Ge5Si11 (space group Cm, no. 8), Pb atom occupying a Si lattice site (Pb_Si) (site 11 of 11), 1-in-22 replacement by r2SCAN+SOC → ΔE_sub 1.29 eV
Ga3InZn4Ca2 (space group C222, no. 21), Sn atom occupying a Zn lattice site (Sn_Zn) (site 1 of 3), 1-in-12 replacement by PBEsol → ΔE_sub 0.00 eV
Tl13Na3K8 (space group R-3m, no. 166), Cs atom occupying a K lattice site (Cs_K) (12-fold site), 1-in-8 replacement by r2SCAN+SOC → ΔE_sub 0.27 eV
C15 NbCo2 (space group Fd-3m), As substituting for Co, 1 in 16 by PET-OMat-S (machine-learned potential) → ΔE_sub -0.87 eV
chalcopyrite CuBS2, Li atom occupying a B lattice site (Li_B), 1-in-10 replacement by r2SCAN+D3(BJ) → ΔE_sub -0.39 eV
Al2Ga3P5 (space group C2, no. 5), Sb atom occupying a P lattice site (Sb_P) (site 3 of 3), 1-in-15 replacement by optB86b-vdW (remark: doubtful: it includes the strain energy of another functional's geometry) → ΔE_sub 1.11 eV
Ga2ZnRuSc4 (space group R-3m, no. 166), Au atom occupying a Ru lattice site (Au_Ru), 1-in-4 replacement by PBEsol → ΔE_sub -0.46 eV
InScN2 (space group Pmma, no. 51), O atom occupying a N lattice site (O_N) (next to 5 In and 1 Sc), 1-in-16 replacement by SevenNet-0+D3(BJ) (machine-learned potential) → ΔE_sub -2.16 eV
CuBa2LiP2 (space group P-6m2, no. 187), Cd atom occupying a Li lattice site (Cd_Li), 1-in-4 replacement by PBEsol → ΔE_sub 0.72 eV
Ta2GaC MAX phase (space group P63/mmc), Na substituting for Ta, 1 in 16 by r2SCAN+SOC → ΔE_sub 2.40 eV
ZnSiPAs (space group I2_12_12_1, no. 24), Ge atom occupying a P lattice site (Ge_P), 1-in-8 replacement by PET-OMAD-S (machine-learned potential) → ΔE_sub 1.31 eV
chalcopyrite GaAgSe2 (space group I-42d, no. 122), Ti atom occupying a Ga lattice site (Ti_Ga), 1-in-8 replacement by HSE06 → ΔE_sub -0.97 eV
Ga4Pd3IrY2 (space group P-4m2, no. 115), Al atom occupying a Ga lattice site (Al_Ga) (site 2 of 3), 1-in-12 replacement by PET-MAD-S 1.6 (machine-learned potential) → ΔE_sub -0.25 eV
V3Ba2O9 (space group P2_1, no. 4), Ta atom occupying a vanadium lattice site (Ta_V) (site 2 of 3), 1-in-6 replacement by PBEsol → ΔE_sub -0.40 eV
Ru2PrP2 (space group I4/mmm, no. 139), Y atom occupying a Pr lattice site (Y_Pr), 1-in-5 replacement by r²SCAN → ΔE_sub 0.47 eV
Mo5Nb4 (space group P-3m1, no. 164), Ti atom occupying a Nb lattice site (Ti_Nb) (next to 8 Mo and 6 Nb), 1-in-16 replacement by HSE06 → ΔE_sub 0.13 eV
Li2BaMg2Si2 (space group R-3m), Au substituting for Li, 1 in 14 by PBEsol → ΔE_sub -0.49 eV
Cu3Au-type InNi3, Pd atom occupying a Ni lattice site (Pd_Ni), 1-in-24 replacement by SevenNet-0 (machine-learned potential) → ΔE_sub -0.34 eV
Sn3TaSSe7 (space group P3m1, no. 156), Nb atom occupying a Ta lattice site (Nb_Ta), 1-in-4 replacement by OFR2 (remark: doubtful: it includes the strain energy of another functional's geometry) → ΔE_sub -0.20 eV
ScAs3S6 (space group P2_1/m, no. 11), Cd atom occupying an As lattice site (Cd_As) (site 1 of 3), 1-in-12 replacement by r2SCAN+D3(BJ) → ΔE_sub -0.65 eV
Al3Ga2In2Sb7 (space group Imm2, no. 44), Zn atom occupying an Al lattice site (Zn_Al) (site 1 of 2), 1-in-6 replacement by r²SCAN → ΔE_sub 0.60 eV
Bi3Se4 (space group R-3m), Ga substituting for Bi (site 2 of 2), 1 in 12 by vdW-DF3-opt1 (remark: doubtful: it includes the strain energy of another functional's geometry) → ΔE_sub -0.47 eV
W3HfN2 (space group P4mm, no. 99), O atom occupying a N lattice site (O_N) (next to 4 Hf and 2 W), 1-in-8 replacement by HSE06 → ΔE_sub -1.39 eV
Pd2Mg4Ca (space group P4_2/mnm, no. 136), Sn atom occupying a Mg lattice site (Sn_Mg), 1-in-16 replacement by PBEsol → ΔE_sub -0.68 eV
ZnIr2Y3Mg3 (space group P31m, no. 157), Zr atom occupying an Y lattice site (Zr_Y), 1-in-9 replacement by HSE06 → ΔE_sub 0.46 eV
CrFeAs (space group P-62m), Nb substituting for Cr, 1 in 9 by r²SCAN (remark: not the ground state; doubtful: it includes the strain energy of another functional's geometry) → ΔE_sub -2.00 eV
YbBr2 (space group Pbcn, no. 60), La atom occupying an Yb lattice site (La_Yb), 1-in-8 replacement by r²SCAN (remark: doubtful: a missing or small moment may come from starting with too little spin, or none) → ΔE_sub 1.44 eV
RhKTe2 (space group R-3m, no. 166), Mn atom occupying a Rh lattice site (Mn_Rh), 1-in-7 replacement by HSE06 → ΔE_sub 0.60 eV
CaPdNi3B (space group P6/mmm), Ga substituting for B, 1 in 6 by r²SCAN → ΔE_sub 1.53 eV
GeSi5 (space group P2, no. 3), In atom occupying a Ge lattice site (In_Ge), 1-in-8 replacement by HSE06 (remark: doubtful: it includes the strain energy of another functional's geometry) → ΔE_sub 1.71 eV
MoZr2Si2 (space group P4/mbm, no. 127), In atom occupying a Si lattice site (In_Si), 1-in-12 replacement by r²SCAN → ΔE_sub 2.39 eV
thortveitite (Sc2Si2O7) (space group C2/m), Br substituting for O (site 3 of 3), 1 in 21 by mBEEF (remark: doubtful: it includes the strain energy of another functional's geometry) → ΔE_sub 7.09 eV